Simulation summary

## cubic ZrBa6S8 [No. 225]
r²SCAN results
remark: doubtful
hole mass (harmonic mean over directions): 0.892 m_e